Computed values

Crystal	System	Theory	Remark	Change in transition-state energy from the clean surface, with both energies relative to the gas [eV]
O2* → 2 O* on EtCp-precovered Ir(111) (1.9 EtCp/nm²)	surface cell area 1.61 nm²	optB88-vdW//rev-vdW-DF2	the same calculation in rev-vdW-DF2 missed its lab check on clean surfaces' barriers; the clean surface's cell may differ in width	-0.13
reaction Rh(acac)(cod)* → Rh(acac)* + cod* on Rh(111) precovered with 10.2 Si per nm²	1.57 nm² cell, acac: acetylacetonate, cod: 1,5-cyclooctadiene	rev-vdW-DF2	this method missed its lab check on clean surfaces' barriers; the barrier may be far too high, as the path may not begin at the reactant's lowest pose; the surface itself rearranges; the clean surface's value is doubtful; only an estimate, as no saddle converged; it binds differently on the clean surface	-0.82
reaction Al(CH3)3* → Al(CH3)2* + CH3* on Al-terminated θ-CuAl2(001) precovered with 2.2 hfac per nm²	1.83 nm² cell, hfac: hexafluoroacetylacetonate	optB88-vdW//rev-vdW-DF2	the same calculation in rev-vdW-DF2 missed its lab check on clean surfaces' barriers; the surface itself rearranges; counts from the reactant's rearranged layer; the search may have missed a lower arrangement of the layer; it binds differently on the clean surface; the clean surface's cell may differ in width	0.55
the reaction Ru(tmm)(CO)3* → Ru(tmm)(CO)2* + CO* on Ru(0001) precovered with 3.1 tmm per nm²	1.59 nm² cell, tmm: trimethylenemethane	optB88-vdW//rev-vdW-DF2	the same calculation in rev-vdW-DF2 missed its lab check on clean surfaces' barriers; getting through the layer probably has a higher barrier; it binds differently on the clean surface; the clean surface's value is doubtful	3.63
decomposition of adsorbed Mo(CO)2 to adsorbed Mo(CO) and adsorbed CO on Mo(110) with 10.7 preadsorbed N atoms per nm²	surface cell area 1.12 nm²	optB88-vdW//rev-vdW-DF2	the same calculation in rev-vdW-DF2 missed its lab check on clean surfaces' barriers; the layer has a lower arrangement that the search missed; the barrier may be too high, as the path starts above the reactants' lowest state; the surface itself rearranges; the layer rearranges into a higher form than its reference, and a lower one may exist; the clean surface's value is doubtful	2.14
the reaction MoOCl4* → MoCl4* + O* on Si-terminated tetragonal MoSi2(112) precovered with 19.4 Mo per nm²	1.24 nm² cell	RPBE//rev-vdW-DF2	the barrier may be far too high, as the path may not begin at the reactant's lowest pose; the surface itself rearranges; the layer rearranges into a lower form than its reference; only an estimate, as no saddle converged; the clean surface's value is doubtful	-4.66